Computed values

a single Au adatom at a close-packed step of V(110) by RPBE (remark: the same calculation in r2SCAN+rVV10 missed its lab check on metal adatoms; the program warned about an electronic state) -> adsorption energy of the adatom attached to the step from the lower terrace, free-atom reference (negative = bound) -3.745 eV
amorphous InGaZnO_x (In/Ga/Zn molar ratio 1/4/1), O atom (bonded to 1 In and 2 Ga; 3.38 Å from the defect) at an O vacancy (charge 0; the missing O was bonded to 3 In and 1 Ga; nearest metals Ga at 1.6 Å, In at 1.8 Å, In at 2.6 Å, In at 2.7 Å and Ga at 3.2 Å) by LAK on r2SCAN geometries (remark: such values missed their lab check; a learned potential made the glass) -> C_Q(¹⁷O) 6.14 MHz
amorphous InGaZnO_x (In/Ga/Zn molar ratio 3/1/1), Ga atom (bonded to 4 O; 3.67 Å from the defect) at interstitial H (charge -1; as H on metal; nearest metals Zn at 1.6 Å, In at 2.0 Å, In at 2.7 Å, Ga at 3.1 Å and In at 3.4 Å) by r²SCAN (remark: such values missed their lab check; a learned potential made the glass; usually not the lowest form at this charge) -> ⁷¹Ga quadrupole coupling C_Q (eQV_zz/h) -11.6 MHz, quadrupolar asymmetry parameter ηQ 0.66
gaseous Cu(Me-amd)2, name: bis(N,N'-dimethylacetamidinato)copper by G0W0@ωB97X-D3(BJ)//ωB97X-D3(BJ) (remark: not checked against measurements) -> ionization energy of occupied level 19, counted from the highest, degenerate levels grouped 11.8 eV, ionization energy of occupied level 20, counted from the highest, degenerate levels grouped 12.2 eV, ionization energy of occupied level 21, counted from the highest, degenerate levels grouped 12.9 eV, ionization energy of occupied level 22, counted from the highest, degenerate levels grouped 13.2 eV, ionization energy of occupied level 23, counted from the highest, degenerate levels grouped 13.3 eV, ionization energy of occupied level 24, counted from the highest, degenerate levels grouped 13.7 eV
am-Ta2O5 with a surface OH concentration of 4.7 per nm², surface Ta atom (bonded to 6 O; 3.8 Å below the adsorbate-free surface's top heavy atom) beside intact adsorbed pyridine, surface coverage 0.79 nm⁻² by HSE06 ΔSCF on r2SCAN+rVV10 geometries (remark: its lab check passed, but had no case like this; one small patch, and a learned potential made the glass; the surface is metastable, as it has a lower form; its calibration, in a metal, may not carry over; less sure for a transition metal in a compound) -> BE(Ta 4f7/2) relative to E_vac of the surface prior to adsorption (single-line experimental calibration) 31.14 eV
reaction cyclo[CH(SiI3)CHCHCHCH]* → cyclo[CH(SiI2)CHCHCHCH]* + I* on Mo/Si-terminated tetragonal MoSi2(110) by rev-vdW-DF2 (remark: not checked against measurements) -> reaction energy for separately adsorbed reactants and products -1.50 eV
amorphous InGaZnO_x (In/Ga/Zn molar ratio 1/3/6), Zn atom (with a share of the trapped electrons; neighbours O at 1.96, 2.02 and 2.03 Å; nearest metal Zn at 2.40 Å; 1.83 Å from the defect) at an O vacancy holding one H (charge -1; as H on metal; the missing O was bonded to 4 Zn; nearest metals Zn at 1.6 Å, Zn at 1.8 Å, Zn at 1.8 Å, Zn at 2.3 Å and Zn at 3.1 Å) by LAK ΔSCF on r2SCAN geometries (remark: not checked against measurements; a learned potential made the glass; metals trap two of the electrons, and in HSE06 such forms are almost never as stable as charge +1; without the cell's charged background, about 0.2 eV higher per unit of positive charge) -> zinc 2p core-level binding energy minus its mean value in the film without defects -0.37 eV
V2N (No. 162), Pd diffusion by exchange with a vacancy, at a V lattice site with a paired V vacancy, rich limits bounded by the pure elements or by spontaneously forming vacancies, no competing compounds included by optB86b-vdW on r2SCAN geometries (remark: the same calculation in r2SCAN missed its lab check; diffusion in real samples may be far faster) -> activation energy of diffusion with equilibrium vacancies, V-rich 5.10 eV, activation energy of diffusion with equilibrium vacancies, N-rich 3.45 eV
monoclinic ZrO2, point defect Ru(Zr), charge 0, spin 1, about C1 symmetry, nucleus: Zr with 7 O at 2.06 to 2.30 Å, 3.34 Å from the atom with the most spin by HSE (remark: not checked against measurements) -> quadrupole interaction constant eQV_zz/h for zirconium-91 -26.4 MHz, electric field gradient asymmetry parameter 0.25
Ga-Zn-O in the amorphous phase (Ga:Zn at. ratio 5:1), O atom (bonded to 3 Ga; 2.52 Å from the defect) at interstitial H (charge -1; as a hydroxyl; nearest metals Zn at 2.3 Å, Ga at 2.3 Å, Ga at 2.4 Å, Ga at 2.7 Å and Ga at 3.0 Å) by HSE06 on r2SCAN geometries (remark: such values missed their lab check; a learned potential made the glass; metals trap two of the electrons; includes a lasting rearrangement of the glass) -> C_Q(¹⁷O) 5.78 MHz
Li/Ti co-doped rocksalt AlN with 2.08% Li and 4.17% Ti on the cation sites, stress-free, Al45Ti2LiN48 SQS supercell, one configuration by r2SCAN+rVV10 -> volume/cation 16.58 Å³
metastable IrAl(110)/O-terminated α-quartz SiO2(0001) coincidence interface with S substituting for Ir, substituting for Ir 1.0 Å from the interface plane, one solute atom per 1.27 nm², matched at 10:6 surface cells, rotated by 0°, SiO2 strained by 1.4% and -0.6% by r²SCAN (remark: not checked against measurements; an idealized interface, with no sites tried inside the SiO2; the partner has distorted; the clean interface may be only metastable; the host has moments that may be an artifact; the solute relaxes over 1 Å off that site) -> segregation energy E_seg (zero: solute substituting in bulk IrAl, negative: bound) -3.98 eV
Ge(001)-2x1:Cl, reaction PH3(g) + Cl* → PH2* + HCl(g) (exchange with a surface group; the two bonds swap partners) at a surface Ge atom, A = 2.56 nm² per surface cell by transition-state theory on RPBE//r2SCAN+rVV10 (remark: not checked against measurements) -> log10 of the reaction rate per free site in s⁻¹ from the gas at 1 Torr and 300 °C -8.9, log10 of the reaction rate per free site in s⁻¹ from the gas at 1 Torr and 400 °C -7.2, log10 of the reaction rate per free site in s⁻¹ from the gas at 1 Torr and 500 °C -5.9
2H-WS2 (P63/mmc), C on S's site next to a vacancy of W, 2H polytype, at the measured lattice, charge 0, C1 symmetry, local vibrational mode: the 4th highest of 6, mostly of atoms other than the defect's C by r²SCAN (remark: may lie within the host's longitudinal optical band) -> fractional contribution to the mode kinetic energy from a S atom in the neighbourhood of the defect 0.46, normalized kinetic energy distribution (KED) weight in the mode for a neighboring S atom 1.80 Å away from the defect's C 0.12, normalized kinetic energy distribution (KED) weight in the mode for a neighboring S atom 1.79 Å away from the defect's C 0.11, normalized kinetic energy distribution (KED) weight in the mode for a neighboring S atom 1.81 Å away from the defect's C 0.08
pristine (110) surface of rutile SnO2, ordered monolayer of the carboxylic acid C13H26O2 (R-COOH → RCOO* + H*, R = dodecyl, H* on a surface anion), areal density 2.33 nm⁻², 1-molecule supercell by rev-vdW-DF2 (remark: this kind of calculation missed its lab check; sensitive to the slab's thickness; such changes were mostly too negative) -> change in work function after coating, taken as the vacuum-level step with band bending neglected -1.95 eV
HfF4(-111), reaction Hf* + 4 F* + 3 SiH4(g) → Hf vacancy + HfH3F(g) + 3 SiH3F(g) at a top Hf atom (originally bonded to 6 F), 1.78 nm² cell by HSE06-D3(BJ)//r2SCAN+rVV10 (remark: r2SCAN+rVV10 missed its lab check on which materials etch) -> overall reaction energy per removed atom 6.19 eV
S diffusion along the Σ17 (410)[001] symmetric tilt grain boundary in fcc Cu by r²SCAN (remark: this method missed its lab check; may depend on the cell's width) -> change in diffusion activation energy from bulk to boundary (direction of lowest activation energy) -0.86 eV, activation energy of the triple product sδD_gb minus that of bulk diffusion (easiest direction) -1.90 eV
bare β-Mo2N(001), ordered monolayer of the amine C18H39N (R-NH2 → RNH2*, R = octadecyl), 3.69 molecules per nm², 2 per cell by rev-vdW-DF2 (remark: r2SCAN+rVV10's magnetism here may be an artefact) -> number of gauche defects in the tails 0 per cell, average number of bonds to the surface 1 per molecule, avg. bond length, adsorbate N to substrate Mo 2.29 Å
reaction AlI3* → AlI2* + I* on Al/Ir-terminated IrAl(110) precovered with 4.9 I per nm², in-plane cell area 1.02 nm² by optB88-vdW//rev-vdW-DF2 (remark: the same calculation in rev-vdW-DF2 missed its lab check on clean surfaces' barriers) -> Ea from the adsorbed reactant 0.48 eV, change in transition-state energy from the clean surface, with both energies relative to the gas 2.61 eV
[Sn(HPO4)(OH)(H2O)]- (solvent: water), trigonal pyramidal, singlet, ligand bound by 1 phosphoryl O, protonated at phosphoryl O; ligand, in any protonation state: phosphate by ωB97M-V/SMD//B3LYP-D4 with 12 explicit outer waters -> combined IAO charge of all outer-sphere H2O molecules -0.38 e
Cu at the coincidence boundary between Rh (111) and Ti (0001), Γ = 1/1.00 atoms/nm², 16:13 interface supercell, twisted by 13.9°, Ti lattice strained 1.6% and 1.6% by r²SCAN (remark: this method missed its lab check; an idealized interface, with no sites tried inside the Ti; a lower structure may exist; the conductor would break within itself first) -> Rice-Wang change in cleavage work per impurity atom (negative when embrittling), impurity left on the Ti side of the cleaved interface 0.33 eV, ΔW_sep per unit area, solute staying with the Ti slab on separation 0.05 J m-2
GaN, Cd(Ga)–Zn(Ga) pair, total magnetization (μB): 2 for q = 0, 1 for q = -1 by r2SCAN + one-dimensional multiphonon theory with HSE06 coupling (remark: depends on the cell's size; from an extrapolated curve; near or past the s-wave limit, so it only shows fast capture; such values missed their lab check badly, and real capture can be far faster) -> hole capture cross-section σp at 300 K via direct multiphonon emission, defect charge q = -1 before capture 3.1e-14 cm²
an extra Ge atom in amorphous Ta4N5, relaxed from the largest voids, mean over sites by r²SCAN (remark: this method missed its lab check; a learned potential made the glass; other atoms move most in some hops; an estimate, as the glass settled further at some sites; some hops end in hardly any well; single hops understate the barrier to diffusion) -> saddle-point energy of the lowest-barrier hop relative to bulk Ge 3.42 eV
bare (110) surface of RuAl, ordered monolayer of the sulfonic acid C18H38O3S (R-SO3H → RSO3* + ½ H2, R = octadecyl) by rev-vdW-DF2 (remark: this kind of calculation missed its lab check; r2SCAN+rVV10's magnetism here may be an artefact) -> grafting density that minimizes the energy per molecule (candidates 3.19 and 3.99) 3.99 molecules/nm²